DFT results

Task: estimate the hybrid DFT (HSE06) result for Ni on the Ag site (Ni_Ag) in PtAgCu₂ (P4/mmm, #123) (1 out of 8).
Answer: electronic DOS in a window of about ±0.4 eV centered on the Fermi energy 0.270 states/eV per atom

Task: estimate the DFT (r2SCAN) result for a neutral Mo-site vacancy (v_Mo) (site 1 of 3) in Mo₃VS₅Se₃ (Pm, #6) (supercell size: 24 atoms).
Answer: electronic DOS in a window of about ±0.4 eV centered on the Fermi energy 0.429 states/eV per atom

Task: estimate the DFT (r2SCAN) result for Sr₂Zn₄In₃Ge (C222, #21).
Answer: a-axis lattice constant 6.342 Å, b-axis length 6.413 Å and c lattice constant 11.38 Å

Task: estimate the MS0 result for the (001) surface of PdAu2Al6 (Immm) (19.0 Å film).
Answer: WF 4.65 eV

Q: What does DFT (r2SCAN) give for a neutral Cr-on-Ca antisite in Ca2Cr3O8 (C2/m) (26-atom cell)?
A: The mean radial displacement of the defect's first coordination shell (positive outward) is -0.160 Å and the largest host-atom relaxation distance is 0.279 Å.

Task: estimate the DFT (r2SCAN) result for Ga₂AlN₃ (C222₁, #20).
Answer: a-axis lattice constant 4.452 Å, b-axis length 13.36 Å and c lattice constant 4.457 Å

Task: estimate the DFT (PBEsol) result for K₄In₄AsP₃ (P1, #1) (remark: doubtful: it relaxed to a cell whose proportions differ from the given one's by over 8%).
Answer: atomic volume 28.9 Å³ per atom

Task: estimate the hybrid DFT (HSE06) result for Ga substituting for In (site 7 of 7) in In7P2As4Sb (Cm) (1 in 21).
Answer: calculated E_LUMO − E_HOMO 0.000 eV

Q: What does DFT (r2SCAN) give for Ni substituting for Al in MgAl2O4 (Cmcm) (1 in 20)?
A: The total magnetic moment per cell is 1 Bohr magnetons and the maximum atom-resolved spin moment is 0.875 Bohr magnetons.

Q: What does PET-OMAD-S (machine-learned potential) give for BaCa₄Te₅ (C2/m, #12)?
A: The atomic volume is 33.2 Å³ per atom.

Q: What does SCAN+rVV10 give for Y₆ZnTe₂ (P6̄2m, #189)?
A: The electronic DOS in a window of about ±0.4 eV centered on the Fermi energy is 1.172 states/eV per atom.

Task: estimate the DFT (PBEsol) result for Ge on the Ga site (Ge_Ga) in rock-salt GaTe (Fm3̄m, #225) (1 out of 27) (remark: doubtful).
Answer: electronic DOS in a window of about ±0.4 eV centered on the Fermi energy 0.454 states/eV per atom

Q: What does DFT (r2SCAN) give for Al on the Sn site (Al_Sn) in PdAu₆Sn (P6̄m2, #187) (1 out of 6)?
A: The electronic DOS in a window of about ±0.4 eV centered on the Fermi energy is 0.317 states/eV per atom.

Task: estimate the DFT (r2SCAN) result for In on the Si site (In_Si) (site 8 of 8) in Hf₃W₂Ti₃Si₈ (Pm, #6) (1 out of 16).
Answer: ΔE_sub 1.49 eV

Q: What does hybrid DFT (HSE06) give for Cd₄ZnSTe₄ (R3m, #160)?
A: The atomic volume is 32.0 Å³ per atom.

Task: estimate the DFT (r2SCAN) result for neutral O at an interstitial site (Oᵢ) in Cs₂NaInBr₆ (Fm3̄m, #225) (30-atom cell, chemical potentials of the pure elements).
Answer: E_form 0.54 eV

Q: What does PET-MAD-S 1.6 (machine-learned potential) give for Sc2ZrN3 (P-3m1)?
A: The formation energy per atom is -2.17 eV/atom.

Q: What does DFT (PBEsol) give for vanadium on the Mo site in MoNiP (Pnma, #62) (1 out of 8)?
A: The electronic DOS in a window of about ±0.4 eV centered on the Fermi energy is 0.761 states/eV per atom, the spin polarisation in the vicinity of the Fermi level is 2.10 %, the total magnetic moment per cell is 0.768 Bohr magnetons and the maximum atom-resolved spin moment is 0.476 Bohr magnetons.

Q: What does revTPSS give for SbAs₃ (Fdd2, #43) (remark: doubtful: it includes the strain energy of another functional's geometry)?
A: The alloy formation energy referenced to the Imma phases of antimony and arsenic is 4.359 meV/atom.

Q: What does PET-OMat-S (machine-learned potential) give for CaScNi₂Al₄ (Amm2, #38)?
A: The VRH shear modulus G is 46.55 GPa, the isotropic Young's modulus in the Voigt–Reuss–Hill (VRH) scheme is 117.4 GPa, the polycrystalline Poisson's ratio ν (Hill average) is 0.261, the longitudinal sound velocity vl (polycrystalline) is 6.179 km s⁻¹, the transverse acoustic velocity vT in polycrystalline form is 3.512 km s⁻¹ and the Debye temperature derived from elastic moduli is 451.5 K.

Q: What does WC give for Mo on the Cr site (Mo_Cr) in CaCr₂B₆ (Immm, #71) (1 out of 6)?
A: The electronic DOS in a window of about ±0.4 eV centered on the Fermi energy is 0.416 states/eV per atom.

Q: What does HSEsol give for Mn on the Al site (Mn_Al) (site 1 of 3) in MoAl₅ (P6₃22, #182) (1 out of 30) (remark: doubtful: the cell isn't fully relaxed)?
A: The electronic DOS in a window of about ±0.4 eV centered on the Fermi energy is 0.171 states/eV per atom, the spin polarisation in the vicinity of the Fermi level is 5.93 %, the total magnetic moment per cell is 4.828 Bohr magnetons and the maximum atom-resolved spin moment is 4.111 Bohr magnetons.

Task: estimate the DFT (r2SCAN) result for Y₅Co₂Si (Fmmm, #69).
Answer: electronic DOS in a window of about ±0.4 eV centered on the Fermi energy 0.930 states/eV per atom

Q: What does DFT (r2SCAN) give for a neutral La vacancy in LaRuIn5 (P4/mmm) (28-atom cell)?
A: The electronic DOS in a window of about ±0.4 eV centered on the Fermi energy is 0.519 states/eV per atom.